crystal; space group; system; functional; result
SiC; F-43m; Cr on Si's site at the C core of the 90° Shockley partial, Burgers vector 1/6⟨112⟩, line along ⟨110⟩, glide plane (111), core structure: glide set, with the double-period reconstruction, one defect per 12.3 Å of line; r²SCAN; "distance between Cr and its closest neighboring atom at the core, charge 0 1.89 angstrom; Löwdin atomic charge of Cr at the dislocation core (defect charge state 0) 1.10 e; local magnetic moment of Cr at the dislocation core, charge state 0 (Hirshfeld partitioning) 2.09 Bohr magnetons; lowest-energy site to core center distance (q = 0) 0.7 angstrom; percentage excess in Voronoi volume, in the pristine core, at its preferred site in charge state 0 5.1 %"
W; Im-3m; Cr on W's site at the ⟨100⟩ edge dislocation, Burgers vector ⟨100⟩, line along ⟨011⟩, glide plane (011), one defect per 8.9 Å of line; GGA-PBEsol; "nearest-neighbor distance of Cr at the dislocation core 2.46 angstrom; q_Löwdin(Cr) at the dislocation core 0.28 e; distance from the dislocation core center to the most stable site 1.7 angstrom; percentage excess in Voronoi volume at its preferred site in the pristine core -5.7 %"